According to DFT-LDA, the Pd₃Ag₈ (100) surface in C2/m (8.6 Å thick) has a D(E) averaged from about 0.2 eV below to about 0.2 eV above E_F of 0.270 states/eV per atom. At the r2SCAN+D3(BJ)+SOC level, Hf₃ZrRh₂ in P4/mmm shows a D(E) averaged from about 0.2 eV below to about 0.2 eV above E_F of 0.740 states/eV per atom.